Fe₅Si in No. 65
functional: r2SCAN meta-GGA
per-atom electron population of the occupied Fe(3d) states: 6.8
barycentre of the filled part of the Fe 3d band referenced to the Fermi energy: -2.57 eV
per-atom electron population of the occupied Si(3p) states: 3.2
barycentre of the filled part of the Si 3p band referenced to the Fermi energy: -4.70 eV

Cs₃NbOS₃ in No. 160
functional: r²SCAN+rVV10
formation energy per atom: -1.75 eV per atom